Simulation summary

| Crystal | Space group | System | Method | Remark | Result |
|---|---|---|---|---|---|
| tungsten bronze K2LaNb5O15 | - | -3.6% biaxial strain in the (001) plane | r²SCAN | - | reciprocal of the direction-averaged inverse hole effective mass 3.256 m_e; energy relative to the unstrained structure 41.49 meV atom⁻¹; avg. in-plane stress (+ = tension) -14.25 GPa |
| Ruddlesden-Popper Ba2ZrO4 | - | - | GGA-PBEsol | - | reciprocal of the direction-averaged inverse hole effective mass 1.513 m_e |
| aluminium(II) oxide (AlO) | Imm2, #44 | -1% biaxial strain in the (010) plane | GGA-PBEsol | - | reciprocal of the direction-averaged inverse hole effective mass 1.348 m_e; energy relative to the unstrained structure 2.395 meV atom⁻¹; avg. in-plane stress (+ = tension) -2.482 GPa |
| C4H5BrClN3 | P-1, #2 | at 1.5 GPa | HLE17 | doubtful | reciprocal of the direction-averaged inverse hole effective mass 1.814 m_e |
| C3H12AlN | R3m | - | rVV10 | doubtful | reciprocal of the direction-averaged inverse hole effective mass 3.191 m_e |
| pyrite platinum dinitride | - | +1.5% uniaxial strain along [001], other dimensions held | mTASK | doubtful | reciprocal of the direction-averaged inverse hole effective mass 0.227 m_e |
| CsRbK4Cl6 | C2/m, #12 | - | BEEF-vdW | doubtful | reciprocal of the direction-averaged inverse hole effective mass 1.959 m_e |
| PtS | P42/mmc | +0.75% biaxial strain in the (001) plane | DFT-LDA | - | reciprocal of the direction-averaged inverse hole effective mass 0.334 m_e; energy relative to the unstrained structure 1.035 meV atom⁻¹; avg. in-plane stress (+ = tension) 1.203 GPa |
| K2SiAs2 | Ibam, #72 | - | mBJ | - | reciprocal of the direction-averaged inverse hole effective mass 1.180 m_e |
| C4H6N6S3 | C2/c, #15 | - | r2SCAN+D3(BJ) | doubtful | reciprocal of the direction-averaged inverse hole effective mass 2.004 m_e |
| Mg2ScVO6 | R3, #146 | - | GGA-PBEsol | doubtful | reciprocal of the direction-averaged inverse hole effective mass 3.276 m_e |
| BeCdZnSe3 | Imm2 | - | HLE17 | - | reciprocal of the direction-averaged inverse hole effective mass 0.423 m_e |
| YInCO | P6_3mc, #186 | - | revTPSS | - | reciprocal of the direction-averaged inverse hole effective mass 0.490 m_e; optical transition energy (median) 4.380 eV |
| AlGaP2Te4Se4 | P1, #1 | +0.5% uniaxial strain along [100] | HISS | doubtful | reciprocal of the direction-averaged inverse hole effective mass 0.510 m_e |
| Ba3Ti2O7 | Imm2, #44 | -3% biaxial strain in the (010) plane, other dimensions held | rSCAN | doubtful | reciprocal of the direction-averaged inverse hole effective mass 0.758 m_e |
| C26H18N4Ni | Cmc2_1, #36 | at 1.5 GPa | r²SCAN | - | reciprocal of the direction-averaged inverse hole effective mass 2.979 m_e |